Simulation summary

[PBEsol] CoPt6In (P4/mmm), +1% biaxial strain in the (001) plane (remark: not the ground state): magnetization M = 0.41 μ_B/atom
[SCAN+rVV10] Co3Cu5 (P4/mmm): magnetization M = 0.66 μ_B/atom
[r²SCAN] manganese tetraboride (Immm), +1% biaxial strain in the (001) plane: magnetization M = 0.13 μ_B/atom
[PBEsol] Co4Pd3Ni3 (P3m1), +2% uniaxial strain along [11-20]: magnetization M = 1.00 μ_B/atom